Computed values

When Cl at the Σ13 (320)[001] symmetric tilt grain boundary in fcc Cu (one solute atom per 0.69 nm²) is calculated with DFT-PBEsol (remark: only its sign in r2SCAN was checked against measurements), the Rice-Wang ΔW_sep per solute, most favorable free-surface site on either side of the fracture (< 0 embrittling) is -3.03 eV.
We ran DFT (r2SCAN) on Si at the Σ19 (116)[1-10] symmetric tilt grain boundary in bcc Mo (one solute atom per 0.61 nm²) (remark: only its sign was checked against measurements) and found that its Rice-Wang ΔW_sep per solute, most favorable free-surface site on either side of the fracture (< 0 embrittling) is -0.12 eV and its change in the Griffith work of interfacial separation due to the solute (most stable site on either fracture surface) is -0.03 J/m².
We ran DFT (r2SCAN) on copper at the Σ3 (112)[1-10] symmetric tilt grain boundary in fcc iridium (solute coverage of one atom per 0.72 nm²) (remark: only its sign was checked against measurements) and found that its Rice-Wang ΔW_sep per solute, most favorable free-surface site on either side of the fracture (< 0 embrittling) is -0.67 eV and its change in the Griffith work of interfacial separation due to the solute (most stable site on either fracture surface) is -0.15 J/m².
When Ni at the Σ5 (001) twist boundary in face-centred cubic Rh (solute coverage of one atom per 0.72 nm²) is calculated with DFT-PBEsol (remark: only its sign in r2SCAN was checked against measurements), the Rice-Wang ΔW_sep per solute, most favorable free-surface site on either side of the fracture (< 0 embrittling) is -0.07 eV.
We ran DFT-PBEsol on copper substituted for silicon at the (101) twin boundary in MnP-structured NiSi (solute coverage of one atom per 1.01 nm²) (remark: not checked against measurements; the fracture surfaces are metastable) and found that its Rice-Wang ΔW_sep per solute, most favorable free-surface site on either side of the fracture (< 0 embrittling) is -0.27 eV.
When Mn at the coincidence heterointerface formed by Ta-terminated trigonal Ta2N(0001) and Cu(111) (area per solute 0.72 nm², supercell with 13:9 surface cells, rotation angle 13.9°, in-plane strains in Ta2N of -1.2% and -1.2%) is calculated with DFT (r2SCAN) (remark: this method missed its lab check; an idealized interface, with no sites tried inside the Ta2N; the conductor would break within itself first), the Rice-Wang change in work of separation per solute atom, solute on the Cu fracture surface (negative if embrittling) is -0.02 eV and the work of separation with solute minus that without, per area (solute on the Cu side of the fracture) is 0.00 J/m².
We ran DFT-PBEsol on interstitial B at the Σ5 (310)[001] symmetric tilt grain boundary in θ-CuAl2 (solute coverage of one atom per 0.91 nm²) (remark: not checked against measurements) and found that its solute-induced change in the work of separation per solute atom in the Rice-Wang model, solute staying where cleavage leaves it (negative = embrittling) is -0.18 eV.
When Cl substituting for Si at the coincidence interface of tetragonal MoSi2(110) with Ti(0001) (one solute per 0.71 nm² of interface, lattice-matched at 4:9 surface cells with a 0.1° twist, mismatch strain of 2.8% and 2.5% taken up by Ti) is calculated with DFT-PBEsol (remark: the same calculation in r2SCAN missed its lab check; an idealized interface, with no sites tried inside the Ti; a lower structure may exist; a lower, rearranged form isn't counted; the conductor would break within itself first), the free-surface minus interface segregation energy per solute atom (Rice-Wang, negative = embrittling), with the solute on the MoSi2 fracture surface is -2.39 eV.